Computed values

According to DFT-r2SCAN, spinel CoRh₂S₄ has a calculated direct gap E_g^dir of 0.57 eV.
At the r2SCAN+U level, NaAgCrF₆ (C2/c) shows a largest atomic magnetic moment of 2.14 μB, a saturation magnetic polarisation J_s of 0.20 T, an absolute DOS spin polarization at E_F of 100 % and an E(lowest non-FM order) − E(FM) of 21.6 meV per magnetic atom.
According to r2SCAN+rVV10, Ag2AuSbTe3 (Cc) has a mass per unit volume of 7.59 g/cm^3, a ΔE vs. competing phases of 42 meV per atom and a cohesive energy E_c of 2.98 eV/atom.
At the r2SCAN+rVV10 level, MgCoGe (P4/nmm) shows an E_form of -0.2 eV/atom.
According to DFT-HSE06, Rb₂SrPtO₄ (P2/c) has a calculated band-gap energy of 2.8 eV.
At the DFT-r2SCAN level, La2Au7Sb3 (R32) (no spin) shows an E_form of -0.5 eV/atom.
According to DFT-PBE, LaZn₄ (Cmcm) has a G-modulus of 27.8 GPa and a tensile modulus of 73 GPa.
At the r2SCAN+U, with Eu²⁺ and U = 5 eV level, CsEu₂Nb₃O₁₀ (P4/mmm) shows an energy position of the first unoccupied 4f state from r²SCAN+U of 12.6 eV and a r2SCAN+U energy of the highest occupied 4f state of 1.9 eV.